First-principles data

Q: What does TASK give for C on O's site with added H near the interface of amorphous Al2O3 on bixbyite In2O3(001) (0.4 Å into the amorphous Al2O3 from interface 1) (remark: one site in one model; a metastable level in HSE06; the defect moves or rebonds away from this site; includes a wider rearrangement of the stack; the same calculation in HSE06 missed its lab check)?
A: The ε(+4/+3) above EV of bixbyite In₂O₃ is 1.28 eV.